Calculations on Ni₄Ta₂O₉ (P3̄c1) with r²SCAN+U (remark: without scattering by spins) yield a lattice thermal conductivity along the a axis at 300 K from the Boltzmann transport equation with r2SCAN+U of 8.19 W m-1 K-1, a b-axis κ_L at 300 K from the phonon BTE with r2SCAN+U of 8.19 W m-1 K-1, a c-axis lattice thermal conductivity at 300 K from the Boltzmann transport equation with r2SCAN+U of 8.11 W m-1 K-1, a maximum directional κ_L at 300 K from the r2SCAN+U phonon Boltzmann transport equation of 8.19 W m-1 K-1 and a directionally averaged isotopically pure lattice thermal conductivity κ_lat at 300 K from the Boltzmann transport equation with r²SCAN+U of 8.24 W m-1 K-1.

With DFT-r2SCAN, we obtain for ThPtSn (F-43m) a calculated E_g^dir of 0.88 eV.

Calculations on TaIr6InB (F-43m) with DFT-r2SCAN yield a formation energy of -0.4 eV atom⁻¹.

With DFT-r2SCAN, we obtain for Sc4RuGa3 (P4/mmm) a bulk elastic modulus of 97 GPa.

Calculations on Ca₂MgHgS₄ (P3̄m1) with DFT-r2SCAN yield a cell volume per atom of 24 Å^3/atom.

Calculations on Na3AsTe3 (P213) with r²SCAN+rVV10 yield a cell volume per atom of 30 Å^3/atom.

With r²SCAN+rVV10, we obtain for a BaAu₂SiTe₄(010) slab (I222) an ionization energy of 5.3 eV.

Calculations on PbLa2S4 (I-42d) with r²SCAN+rVV10 yield a cell volume per atom of 24 Å^3/atom.